Calculated properties

With PBE0-D3(BJ)//ωB97X-D3(BJ), we obtain for the gas-phase dissociative ionization e⁻ + P(vinyl)3 → P(vinyl)2⁺ + C2H3 + 2 e⁻ (remark: not checked against measurements) a thermodynamic threshold energy at 0 K of 10.51 eV.

Calculations on the gas-phase dissociative electron attachment e⁻ + AlMe(NH2)2 → Al(NH2)2 + CH3⁻ with PBE0-D3(BJ)//ωB97X-D3(BJ) (remark: not checked against measurements) yield a thermodynamic threshold energy at 0 K of 3.56 eV.

With PBE0-D3(BJ)//ωB97X-D3(BJ), we obtain for the gas-phase dissociative electron attachment e⁻ + Mo(O)EtCl → MoEtCl⁻ (rearranged) + O (remark: not checked against measurements; a ground state's spin is unsure) a thermodynamic threshold energy at 0 K of 4.94 eV.

Calculations on the gas-phase dissociative electron attachment e⁻ + InHMeCl → InHCl + CH3⁻ with ωB97M-V//ωB97X-D3(BJ) (remark: not checked against measurements) yield a thermodynamic threshold energy at 0 K of 2.68 eV.

With r²SCAN-D4//ωB97X-D3(BJ), we obtain for the gas-phase dissociative ionization e⁻ + Ru(Me-amd)2(CO) → Ru(Me-amd)2 + CO⁺ + 2 e⁻ (Me-amd: N,N'-dimethylacetamidinato) (remark: not checked against measurements) a thermodynamic threshold energy at 0 K of 15.97 eV.

Calculations on the gas-phase dissociative electron attachment e⁻ + InCl2(dmp) → InCl(dmp) + Cl⁻ (dmp: 3-dimethylaminopropyl) with ωB97M-V//ωB97X-D3(BJ) (remark: not checked against measurements) yield a thermodynamic threshold energy at 0 K of 0.68 eV.

Calculations on the gas-phase ion-pair formation e⁻ + MoO2 → MoO⁺ + O⁻ + e⁻ with B2GP-PLYP-D3(BJ)//ωB97X-D3(BJ) (remark: not checked against measurements; a ground state's spin is unsure) yield a thermodynamic threshold energy at 0 K of 12.66 eV.

With CCSD(T)//ωB97X-D3(BJ), we obtain for F-atom loss on electron ionization of gaseous CF$_2$I (products: CFI⁺ + F + 2 e⁻) (remark: not checked against measurements) a thermodynamic threshold energy at 0 K of 13.37 eV.

With CCSD(T)//ωB97X-D3(BJ), we obtain for the gas-phase ion-pair formation e⁻ + Al(CF3) → Al⁺ + CF3⁻ + e⁻ (remark: not checked against measurements) a thermodynamic threshold energy at 0 K of 7.30 eV.

Calculations on the dissociative attachment process e + HfFCl$_3$ → F⁻ + HfCl$_3$ in the gas phase with B2GP-PLYP-D3(BJ)//ωB97X-D3(BJ) (remark: not checked against measurements) yield a thermodynamic threshold energy at 0 K of 3.50 eV.

With PBE0-D3(BJ)//ωB97X-D3(BJ), we obtain for the gas-phase dissociative ionization e⁻ + AlMeEt → AlMe + C2H5⁺ + 2 e⁻ (remark: not checked against measurements) a thermodynamic threshold energy at 0 K of 9.88 eV.

Calculations on the gas-phase dissociative ionization e⁻ + SiH3(CH2SiMe3) → SiH2(CH2SiMe3) + H⁺ + 2 e⁻ with CCSD(T)//ωB97X-D3(BJ) (remark: not checked against measurements) yield a thermodynamic threshold energy at 0 K of 17.50 eV.

Calculations on the gas-phase dissociative ionization e⁻ + Ru(CO)4(CNMe) → Ru(CO)4 + CNMe⁺ + 2 e⁻ (CNMe: methyl isocyanide) with ωB97M-V//ωB97X-D3(BJ) (remark: not checked against measurements) yield a thermodynamic threshold energy at 0 K of 12.99 eV.

With PBE0-D3(BJ)//ωB97X-D3(BJ), we obtain for the gas-phase dissociative ionization e⁻ + SnMe2(NMe2) → SnMe(NMe2)⁺ + CH3 + 2 e⁻ (remark: not checked against measurements) a thermodynamic threshold energy at 0 K of 8.61 eV.

With CCSD(T)//ωB97X-D3(BJ), we obtain for the gas-phase dissociative electron attachment e⁻ + PH2(NMe2) → PH2 + NMe2⁻ (remark: not checked against measurements) a thermodynamic threshold energy at 0 K of 2.29 eV.

Calculations on the I⁺ + Ru + 2e⁻ channel in the electron ionization of gas-phase RuI with CCSD(T)//ωB97X-D3(BJ) (remark: not checked against measurements; includes a large, rough spin-orbit shift; an atom's spin-orbit lowering may be too small) yield a thermodynamic threshold energy at 0 K of 12.82 eV.

With B2GP-PLYP-D3(BJ)//ωB97X-D3(BJ), we obtain for the gas-phase dissociative ionization e⁻ + ZrCl3(NHtBu) → ZrCl2(NHtBu)⁺ (rearranged) + Cl + 2 e⁻ (remark: not checked against measurements) a thermodynamic threshold energy at 0 K of 11.60 eV.

With CCSD(T)//ωB97X-D3(BJ), we obtain for the H-loss channel forming SeI⁻ in DEA to gaseous SeHI (remark: not checked against measurements) a thermodynamic threshold energy at 0 K of 0.47 eV.

With ωB97M-V//ωB97X-D3(BJ), we obtain for F-atom loss on electron ionization of gaseous SiHF$_2$I (products: SiHFI⁺ + F + 2 e⁻) (remark: not checked against measurements) a thermodynamic threshold energy at 0 K of 14.34 eV.

With CCSD(T)//ωB97X-D3(BJ), we obtain for the gas-phase dissociative ionization e⁻ + nBuSH → CH3CH2CH2CH2S⁺ (rearranged) + H + 2 e⁻ (parent molecule: 1-butanethiol) (remark: not checked against measurements) a thermodynamic threshold energy at 0 K of 9.86 eV.

Calculations on the reaction Te(SiH$_3$)(g) + e⁻ → Te(g) + SiH$_3$⁺(g) + 2e⁻ with ωB97M-V//ωB97X-D3(BJ) (remark: not checked against measurements) yield a thermodynamic threshold energy at 0 K of 10.66 eV.

Calculations on the dissociative attachment process e + WOI → I⁻ + WO in the gas phase with ωB97M-V//ωB97X-D3(BJ) (remark: not checked against measurements; a ground state's spin is unsure) yield a thermodynamic threshold energy at 0 K of 0.01 eV.

With r²SCAN-D4//ωB97X-D3(BJ), we obtain for the gas-phase ion-pair formation e⁻ + Al(nPr)Cl → AlCl⁻ + nPr⁺ (rearranged) + e⁻ (remark: not checked against measurements) a thermodynamic threshold energy at 0 K of 8.32 eV.

With B2GP-PLYP-D3(BJ)//ωB97X-D3(BJ), we obtain for the gas-phase dissociative ionization e⁻ + TaEtCl2 → TaEtCl + Cl⁺ + 2 e⁻ (remark: not checked against measurements; a ground state's spin is unsure) a thermodynamic threshold energy at 0 K of 17.65 eV.

Calculations on H-atom loss on electron ionization of gaseous SnHCl (products: SnCl⁺ + H + 2 e⁻) with ωB97M-V//ωB97X-D3(BJ) (remark: not checked against measurements) yield a thermodynamic threshold energy at 0 K of 9.66 eV.

Calculations on I-atom loss on electron ionization of gaseous GaHI$_2$ (products: GaHI⁺ + I + 2 e⁻) with PBE0-D3(BJ)//ωB97X-D3(BJ) (remark: not checked against measurements) yield a thermodynamic threshold energy at 0 K of 10.25 eV.

Calculations on the gas-phase ion-pair formation e⁻ + Ta(NtBu)Br → TaBr⁻ + NtBu⁺ (rearranged) + e⁻ with ωB97M-V//ωB97X-D3(BJ) (remark: not checked against measurements; a ground state's spin is unsure; spin-contaminated) yield a thermodynamic threshold energy at 0 K of 10.54 eV.

With B2GP-PLYP-D3(BJ)//ωB97X-D3(BJ), we obtain for the gas-phase dissociative electron attachment e⁻ + MoF4Cl2 → MoF4Cl⁻ + Cl (remark: not checked against measurements) a thermodynamic threshold energy at 0 K of -1.58 eV.

With B2GP-PLYP-D3(BJ)//ωB97X-D3(BJ), we obtain for the gas-phase dissociative ionization e⁻ + HfCp(NMe2)2 → Hf(NMe2)2 + Cp⁺ + 2 e⁻ (remark: not checked against measurements) a thermodynamic threshold energy at 0 K of 12.50 eV.

With ωB97M-V//ωB97X-D3(BJ), we obtain for the gas-phase ion-pair formation e⁻ + RuO2F2 → RuO2F⁺ + F⁻ + e⁻ (remark: not checked against measurements; the double hybrid and the other functionals disagree; a ground state's spin is unsure) a thermodynamic threshold energy at 0 K of 10.70 eV.

With PBE0-D3(BJ)//ωB97X-D3(BJ), we obtain for I-atom loss on electron ionization of gaseous SbI$_3$ (products: SbI$_2$⁺ + I + 2 e⁻) (remark: not checked against measurements) a thermodynamic threshold energy at 0 K of 9.88 eV.

With PBE0-D3(BJ)//ωB97X-D3(BJ), we obtain for the gas-phase dissociative ionization e⁻ + RhCp(cod) → Rh(cod) + Cp⁺ + 2 e⁻ (cod: 1,5-cyclooctadiene) (remark: not checked against measurements) a thermodynamic threshold energy at 0 K of 12.12 eV.